First-principles data

At the DD-RSH-CAM with spin-orbit coupling level, Na2Ga2S3 (C2/m) shows a calculated band gap of 3.57 eV.